Task: estimate the PBEsol result for monoclinic ordered Zr0.5Ti1.5SO3 (C2/m) (remark: doubtful: the cell and its end members may not have kept one structure).
Answer: mixing enthalpy with respect to Cmmm ZrTi3O8 and Cmmm ZrTi3S8 172.5 meV/atom